First-principles data

- gaseous SiH2(OEt), name: ethoxodihydridosilicon: binary-encounter-Bethe (BEB) theory on G0W0 levels//ωB97X-D3(BJ) (remark: this method missed its lab check) maximum total electron ionization cross section σ_max 11.6 Å²
- gaseous n-C4F9, name: nonafluorobutyl radical: binary-encounter-Bethe (BEB) theory on G0W0 levels//ωB97X-D3(BJ) (remark: this method missed its lab check) maximum total electron ionization cross section σ_max 16.0 Å²